DFT results

compound; symmetry; system; functional; remark; result
BaGa(BO₃)F₂; P6₃/m; point defect O_F; r2SCAN with HSE06 band edges; -; "E_ZPL (electron capture, initial charge 0) 4.52 eV; relaxation energy for electron capture in charge state 0 1.57 eV; average phonon energy ⟨ħω⟩ for electron trapping at a defect of charge 0 52 meV; lower limit of the Huang-Rhys parameter for electron capture at q = 0 30.3; classical barrier for electron capture by multiphonon emission at a center of charge 0 1.38 eV; peak emission energy Eem for electron capture at charge 0 (if radiative) 2.95 eV"
CoVSe₃; Ama2; -; HSE06 hybrid DFT; -; calculated monolayer energy gap 1.14 eV
(101)-oriented Co₂Ni₃Cu surface; P4/mmm; CoNi-terminated, with NiCu beneath; r2SCAN meta-GGA; -; average surface stress (fxx + fyy)/2 (positive in tension) 1.8 N/m
Nb3B3C; Cmcm; (110) surface, ending in Nb over Nb and C; r2SCAN meta-GGA; -; WF 4.02 eV
ThIrAl; P6̄2m; (Al_Ir + Ir_Al) defect complex, charge: 0; r2SCAN meta-GGA; -; total energy change on exchanging the positions of two nearby atoms 2.41 eV
(010)-oriented Ni₃Sn surface; Pmmn; terminated by a half-occupied layer of NiSn, with 2 Ni beneath; r2SCAN meta-GGA; -; average surface stress (fxx + fyy)/2 (positive in tension) 1.2 N/m
Ga2O3; C2/m; S migration by the vacancy mechanism, β-phase, on O's site, paired with a vacancy of O, charge 0; HSE06 hybrid DFT; -; "Em along [0 1 0] 3.55 eV; highest transition state energy for dopant hopping 3.32 eV"
AgBiS2; R-3m; (0001) surface, ending in half a plane of Ag over S; r2SCAN meta-GGA; -; outward shift δz of outer Ag atoms with respect to mid-slab -0.65 Å
(110)-oriented CuAlSeS surface; Cc; S-terminated, with Al, S and Al beneath and, on the other side, Cu-terminated, with Se beneath; r2SCAN meta-GGA; -; "mean surface energy γ 0.56 J/m^2; mean surface stress (fxx + fyy)/2 (tension positive) -0.2 N/m"
Mg₂Cd₂Te₃Se; C2; point defect F_Te, Wyckoff position 2a at (0, 0.26, 0), chemical potentials most favourable to the defect; r2SCAN+rVV10 with HSE06 band edges; -; defect formation energy E^f for a mid-gap Fermi level 1.36 eV
(101)-oriented ErAsTe surface; Pnma; ErTe-terminated, with Te beneath, from the bulk band edges; HSE06 hybrid DFT; 4f levels left out; CBM depth below vacuum 3.78 eV
(100)-oriented calcium molybdate surface; I4₁/amd; O-terminated, with CaMoO₂ beneath; r2SCAN meta-GGA; -; "E − E_VBM of occupied surface states 0.27 eV; average surface stress (fxx + fyy)/2 (positive in tension) 0.8 N/m"
karrooite (magnesium dititanate); -; self-trapped hole (STH); r2SCAN meta-GGA; -; "trapping energy 0.59 eV; trap level above the valence band edge 2.06 eV; lattice distortion energy 1.47 eV"
α-quartz silica; -; nearest-neighbor C_Si–Ga_Si pair; HSE06 hybrid DFT; "the host may rearrange around C_Si–Ga_Si(+1); shallow levels aren't counted"; upper limit of the stable charge-state range 1 e
CaLaBiFeO₆; Pc; -; r2SCAN meta-GGA; -; "magnetic polarization J 0.35 T; spin polarisation P(EF) -22 %"
Cu3Sn; Cmcm; neutral Cu vacancy, site 8g at 0.25 0.86 0.25, Cu-rich; r2SCAN meta-GGA; -; "unrelaxed defect formation energy 0.44 eV; change in net magnetic moment 0.0 μB"
Ta₀.₇₂₂V₀.₂₇₈Si₂; P6₂22; chemically disordered alloy; r2SCAN meta-GGA; -; volume 13.9 A^3/atom
wollastonite-type calcium metagermanate; -; point defect Ge_Ca, 2i site at (0.26, 0.43, 0.71); HSE06 hybrid DFT; further charges may be stable; "(2+/0) defect level above the top of the valence band 2.65 eV; (2+/0) defect level below the bottom of the conduction band 2.84 eV"
cubic barium fluoride; -; point defect S_F; r2SCAN with HSE06 band edges; further charges may be stable; "unpaired electron number in the q = +3 state 0.00; unpaired electron number in the q = +2 state 1; unpaired electron number in the q = +1 state 0.00; unpaired electron number in the q = 0 state 1; unpaired electron number in the q = -1 state 0.00"
(010)-oriented Gd₃GaO₆ surface; Cmc2₁; terminated by 2 O, with O and 3 Gd beneath; r2SCAN meta-GGA; -; E_surf 1.68 J/m^2
rhombohedral silver bismuth selenide; -; point defect Hᵢ; HSE06 hybrid DFT; -; "(+/0) defect level above the top of the valence band 0.72 eV; (+/0) defect level below the bottom of the conduction band 0.00 eV"
(010)-oriented SrCa₃Sn₂ surface; Pmc2₁; Sr-terminated, with Sn beneath, from the bulk band edges; r2SCAN meta-GGA; -; CBM depth below vacuum 1.96 eV
RhIrBr₆; C2; -; r2SCAN+rVV10; -; calculated band-gap energy 1.33 eV
Au3NbTe4; P-43m; Ti on Nb's site; HSE06 hybrid DFT; -; "(0/-) defect level above the top of the valence band 0.05 eV; (0/-) defect level below the bottom of the conduction band 1.52 eV"